First-principles data

[rev-vdW-DF2//r2SCAN+rVV10] O-covered Nb(110) at a coverage of 3.3 O atoms/nm², starting from the clean surface, reaction O(g) → O(surface), surface unit cell of 0.92 nm² (remark: r2SCAN+rVV10 missed its lab check): mean reaction energy (from zero up to this coverage) = -8.06 eV
[HSE06//r2SCAN+rVV10] chlorine-modified amorphous Al2O3 (bare starting surface, 7.2 substitutions/nm², each replacing one O with 2 Cl), reaction O(surface) + 2 HCl(g) → 2 Cl(surface) + H2O(g), surface unit cell of 1.11 nm² (remark: not checked against measurements; a rebuilt layer, which a real surface needn't reach; one patch of a glass that a learned potential made): mean reaction energy (from 5.4 per nm² up to this coverage) = 0.11 eV
[rev-vdW-DF2//r2SCAN+rVV10] S-covered Ru(10-10) at a coverage of 1.1 S atoms/nm², starting from the clean surface, reaction 1/2 S2(g) → S(surface), surface unit cell of 0.92 nm² (remark: r2SCAN+rVV10 missed its lab check; r2SCAN+rVV10's magnetism here may be an artefact): mean reaction energy (from zero up to this coverage) = -3.59 eV
[RPBE//r2SCAN+rVV10] fluorinated MgO(111) surface, 13.1 bridge-bonded F per nm², carrying 1.1 adsorbed HF per nm², reaction HF(g) → HF(surface, split or whole), surface unit cell of 0.92 nm² (remark: not checked against measurements): mean reaction energy (from zero up to this coverage) = -0.02 eV